First-principles data

Ag2CdGeTeS3 [Cm], (010) surface by the study of adsorption in HSE06 (starting from r2SCAN+rVV10's structures) -> HSE06-calculated oxygen adsorption energy ΔE_O 1.55 eV, HSE06-calculated sulfur adsorption energy ΔE_S 0.49 eV, oxygen adsorption energy minus sulfur adsorption energy with the HSE06 hybrid functional 1.07 eV
orthorhombic Hf3N2 [Immm, #71], (001) surface by the study of adsorption in HSE06 (starting from r2SCAN's structures) -> HSE06-calculated oxygen adsorption energy ΔE_O -2.72 eV
V4W3 [I4/mmm], (001) surface by the study of adsorption in HSE06 (starting from r2SCAN's structures) -> HSE06-calculated oxygen adsorption energy ΔE_O -2.627 eV
CuAu-I ordered In0.5Ga0.5As [P-4m2, #115], (112) surface by the study of adsorption in HSE06 (starting from r2SCAN+rVV10's structures) -> HSE06-calculated oxygen adsorption energy ΔE_O 1.15 eV, HSE06-calculated sulfur adsorption energy ΔE_S 0.19 eV, oxygen adsorption energy minus sulfur adsorption energy with the HSE06 hybrid functional 0.95 eV
monoclinic CoGe2Hf2 [C2/m, #12], (20-1) surface by the study of adsorption in HSE06 (starting from r2SCAN's structures) -> HSE06-calculated oxygen adsorption energy ΔE_O -1.656 eV
sphalerite TeZn, (110) surface by the study of adsorption in HSE06 (starting from r2SCAN+rVV10's structures) -> HSE06-calculated oxygen adsorption energy ΔE_O 2.19 eV, HSE06-calculated sulfur adsorption energy ΔE_S 0.86 eV, oxygen adsorption energy minus sulfur adsorption energy with the HSE06 hybrid functional 1.33 eV
WAlSi [P3212], (11-21) surface by the study of adsorption in HSE06 (starting from r2SCAN's structures) -> HSE06-calculated oxygen adsorption energy ΔE_O -1.166 eV
tetragonal GeZr3 [P4_2/n, #86], (110) surface, slab: large by the study of adsorption in HSE06 (starting from r2SCAN's structures) -> HSE06-calculated oxygen adsorption energy ΔE_O -2.666 eV